DFT results

| compound | case | method | remark | result |
|---|---|---|---|---|
| CH₄ on the Al/Co-terminated (110) surface of CoAl at an initial Al(CH₃) coverage of 6.6 nm⁻² | 0.91 nm² cell | rev-vdW-DF2 | - | q_ads (Bader) 0.00 e; work function change upon adsorption, ΔΦ -0.02 eV; ω_max of the adsorbate (harmonic) 3060 cm⁻¹ |
| Cl occupying the oxygen site in amorphous 3:1:1 In-Ga-Zn oxide | mean over sites | hybrid DFT (HSE06) | a learned potential made the glass; not checked against measurements; some sites trap no further electrons; some of its traps are shallow in r2SCAN, and may ionise in a larger cell | (+/−) level's depth below the conduction band minimum -1.12 eV |